Computed values

When orthorhombic Ba2MnGaS5 (Cmc2_1) is calculated with r2SCAN+rVV10, the field gradient Vzz (Mn) is 2.71 ×10²¹ V/m², the field gradient's asymmetry (Mn) is 0.77, the quadrupole coupling size (Mn) is 21.6 MHz, the highest NQR line (Mn) is 5.93 MHz, the field gradient Vzz (Ga) is -5.07 ×10²¹ V/m² and the field gradient's asymmetry (Ga) is 0.17.
When Ca4Ag3Sn (R-3m) is calculated with r2SCAN, the field gradient Vzz (Sn) is 0.83 ×10²¹ V/m² and the field gradient's asymmetry (Sn) is 0.00.